DFT results

Q: What does PET-MAD-S 1.6 (machine-learned potential) give for a scandium-for-platinum substitution (Sc_Pt) in cooperite (PtS) (1 out of 16)?
A: The substitution energy is -3.1 eV.